Calculated properties

crystal, symmetry, functional, remark, E_form [eV per atom], experiment
Na2N3I, P4/mbm, SevenNet-l3i5 (machine-learned potential), -, -0.49, -
MgHg5Se2Te4, P3m1, r2SCAN+rVV10, -, -0.31, -
SnCdAgNaS4, I-4, DFT-r2SCAN, -, -0.71, -
Mo2Si3C5, R3m, rev-vdW-DF2, doubtful: it includes the strain energy of another functional's geometry, 0.07, -
In6NP4As, R3, SevenNet-l3i5+D3(BJ) (machine-learned potential), -, -0.10, -
KCs3I4, Cmmm, DFT (LDA), -, -2.06, -
AlZnMn4, Cmmm, DFT-r2SCAN, doubtful: the reference from which the result counts may be unsound, 0.17, -
Ir3La2Ge, R-3m, DFT-HSE06, -, -0.85, -
B2S3, Cmc2_1, MACE-MPA-0 (machine-learned potential), -, -0.33, B2S3 (phase not stated): formation enthalpy = -57 kcal/mol (298 K)
Ag2GaBSe4, I-4, WC, doubtful: it includes the strain energy of another functional's geometry, -0.23, -
PbCd3STe3, P3m1, DFT (LDA), -, -0.32, -
In2BAlSb2P2, P1, r2SCAN+rVV10, doubtful: it includes the strain energy of another functional's geometry, -0.16, -
baddeleyite-type TaNO, -, DFT (LDA), -, -2.33, -
Zr2AgAs4, P-4m2, DFT-HSE06, -, -0.79, -
MgBe5S2Te4, P3m1, vdW-DF2, -, -0.62, -
Zn2HgMgSe4, R3m, DFT-PBEsol, -, -0.66, -